Simulation summary

rev-vdW-DF2 gives CHC(C)O on the mixed aluminum/ruthenium-terminated RuAl (110) surface a shortest bond from adsorbate C to surface Ru of 1.95 Å, a shortest bond from adsorbate C to surface Al of 2.08 Å, a longest C-C bond length within the adsorbate of 1.57 Å, a C-H bond length within the adsorbate of 1.10 Å and a C-O bond length within the adsorbate of 1.21 Å.